m-zirconium(IV) oxide, V(O)-H(i) associate, charge -2, spin 1/2, on the O site with 4 Zr at a mean 2.21 Å, about C1 symmetry, nucleus: Zr with 1 H at 1.98 Å and 6 O at 2.12 to 2.31 Å, 3.28 Å from the atom with the most spin / PBEsol on HSE06 geometries / spin density integrated over the atom's Voronoi cell: 0.137 electrons
m-hafnium(IV) oxide, F(O) center, charge 0, spin 1/2, on the O site with 3 Hf at a mean 2.08 Å, about C1 symmetry, nucleus: F with 3 Hf at 2.18 to 2.26 Å and 1 O at 2.48 Å, part of the defect, 2.21 Å from the atom with the most spin / HSE06 / spin density integrated over the atom's Voronoi cell: 0.009 electrons / net p-electron spin within the atom's projector augmented-wave sphere: 0.001 electrons
4H-carborundum (P6_3mc), F(C)-N(C) associate, 4H polytype, charge -1, spin 1/2, on the hexagonal site of C and the quasi-cubic site of C, about C1 symmetry, nucleus: Si with 3 C at 1.89 to 1.94 Å, 2.97 Å from the atom with the most spin / PBEsol on HSE06 geometries / spin density integrated over the atom's Voronoi cell: 0.149 electrons
diamond cubic Si (Fd-3m), Sb on Si's site next to interstitial N, charge +1, spin 1/2, about Cs symmetry, nucleus: Si with 4 Si at 2.36 to 2.37 Å, 9.54 Å from the atom with the most spin / DD-PBE0 on HSE06 geometries (remark: sensitive to the k-mesh) / spin density integrated over the atom's Voronoi cell: 0.011 electrons
α-quartz SiO2 (P3221), C on O's site next to Sn on Si's site, charge +1, spin 1/2, about C1 symmetry, nucleus: Si with 4 O at 1.60 to 1.68 Å, 2.87 Å from the atom with the most spin / HSE06 (remark: this charge is never the stable one) / spin density integrated over the atom's Voronoi cell: 0.010 electrons / spin-up minus spin-down s occupation in the atom's PAW sphere: 0.002 electrons / net p-electron spin within the atom's projector augmented-wave sphere: 0.004 electrons / d-orbital spin population in the atom's PAW sphere: 0.003 electrons
zinc blende gallium monoarsenide, V(Ga)-H(i) associate, charge 0, spin 1, about Cs symmetry, nucleus: As with 3 Ga at 2.44 to 2.47 Å, 3.68 Å from the atom with the most spin / r2SCAN on HSE06 geometries (remark: the ground state is unsure) / spin density integrated over the atom's Voronoi cell: 0.204 electrons
zinc-blende SiGe (F-43m), vacancy of Ge, an ordered alloy, charge -2, spin 1, about D2d symmetry, nucleus: Si with 3 Ge at 2.43 to 2.50 Å, with the most spin, mean of 4 alike / r2SCAN on HSE06 geometries (remark: a lower, rearranged state exists; the state is in doubt) / spin density integrated over the atom's Voronoi cell: 0.224 electrons
β-Si3N4 (P63/m), Fe on Si's site, charge +1, spin 5/2, about Cs symmetry, nucleus: Si with 4 N at 1.72 to 1.74 Å, 3.03 Å from the atom with the most spin, mean of 4 alike / r2SCAN on HSE06 geometries (remark: a state with opposed spins is lower; not HSE06's ground state) / spin density integrated over the atom's Voronoi cell: 0.017 electrons
rutile tin(IV) oxide (P4_2/mnm), Ti(Sn) center, charge +1, spin 1/2, about C2v symmetry, nucleus: Sn with 6 O at 2.06 to 2.09 Å, 3.73 Å from the atom with the most spin, mean of 2 alike / HSE06 / spin density integrated over the atom's Voronoi cell: 0.000 electrons
hafnium zirconate (Pc), Cu(Hf) center, polar orthorhombic phase, Hf and Zr in alternate (001) planes, charge -2, spin 1/2, about C1 symmetry, nucleus: Cu with 5 O at 1.99 to 2.21 Å, part of the defect and with the most spin / DD-PBE0 on HSE06 geometries / spin density integrated over the atom's Voronoi cell: 0.753 electrons
zircon-type hafnium(IV) silicate, B(Si) center, charge 0, spin 1/2, about Cs symmetry, nucleus: Hf with 8 O at 2.12 to 2.31 Å, 4.42 Å from the atom with the most spin / HSE06 / spin density integrated over the atom's Voronoi cell: -0.001 electrons / d-orbital spin population in the atom's PAW sphere: -0.001 electrons